Simulation summary

GGA-PBEsol gives NaCaCrF6 (P-31c) (remark: the magnetic order is undecided) a magnetic moment of 0.33 μB per atom.
r2SCAN+rVV10 gives Co₂S₂BrCl (Pmm2, No. 25) a magnetic moment of 0.00 μB per atom.
GGA-PBE predicts that CaCu3Ge4O12 (Im-3) has a magnetic moment of 0.15 μB per atom.
r²SCAN gives InVMoO₇ (R3m, No. 160) a magnetic moment of 0.00 μB per atom.